DFT results

SevenNet-0 (machine-learned potential) predicts that Sc$_{6}$Bi$_{3}$TeSe$_{2}$ (C2/m, no. 12) has an average volume per atom of 24.6 Å^3/atom.
DFT-LDA predicts that V$_{2}$Pb (I4/mmm, no. 139) has a bulk modulus B$_{0}$ of 153 GPa.
DFT (PBEsol) predicts that Sc$_{3}$CoAl$_{3}$Ge$_{2}$ (P$\bar{6}$2m, no. 189) has an average volume per atom of 16.5 Å^3/atom.
DFT (PBEsol) gives TiIrCdAl (F$\bar{4}$3m, no. 216) (remark: without LO-TO splitting) a highest optical phonon frequency at Γ of 271 cm⁻¹.
HSE06 hybrid DFT gives CsRbLi$_{2}$Sn$_{2}$S$_{4}$ (Cm, no. 8) (remark: doubtful: it relaxed to a cell whose proportions differ from the given one's by over 8%) a theoretical minimum direct band gap of 2.381 eV and a directionally averaged hole effective mass (harmonic mean) of 1.388 m_0.
PET-OMAD-S (machine-learned potential) predicts that BaCaZn (I4mm) has a min. optical phonon freq. at Γ (imag. as negative) of 71.85 cm⁻¹.
DFT (PBEsol) gives Mg$_{2}$CdZn$_{2}$Te$_{5}$ (I$\bar{4}$m2, no. 119) a CBM effective mass of 0.11 m_0.
r2SCAN meta-GGA gives TaMo7 (P4/mmm) a min. optical phonon freq. at Γ (imag. as negative) of 135.6 cm⁻¹.
PET-MAD-S 1.6 (machine-learned potential) predicts that CuScTe$_{2}$ (I$\bar{4}$2d, no. 122) has a polycrystalline shear modulus in the Voigt-Reuss-Hill approximation of 7.22 GPa, a Hill-averaged Young's modulus of 20.63 GPa, an elastic tensor component C$_{11}$ of 56.15 GPa, an elastic tensor component C$_{12}$ of 43.32 GPa, an elastic tensor component C$_{13}$ of 45.22 GPa and an elastic tensor component C$_{33}$ of 50.99 GPa.
HISS gives NbRh$_{2}$Zn (P4/mmm, no. 123) an average volume per atom of 14.4 Å^3/atom.
DFT (PBEsol) predicts that SnSi$_{2}$C$_{3}$ (Imm2, no. 44) has a highest zone-center phonon frequency of the computed cell of 825.9 cm⁻¹ and a ΔH$_{mix}$ relative to SiC (F$\bar{4}$3m) and SnC (F$\bar{4}$3m) of 46.94 meV atom⁻¹.
SevenNet-l3i5 (machine-learned potential) predicts that TaTi$_{5}$C$_{4}$Si$_{2}$ (P3m1, no. 156) has a polycrystalline shear modulus in the Voigt-Reuss-Hill approximation of 104.9 GPa, a Hill-averaged Young's modulus of 265.0 GPa, an elastic tensor component C$_{11}$ of 323.9 GPa, an elastic tensor component C$_{12}$ of 121.6 GPa, an elastic tensor component C$_{13}$ of 121.3 GPa and an elastic tensor component C$_{33}$ of 306.9 GPa.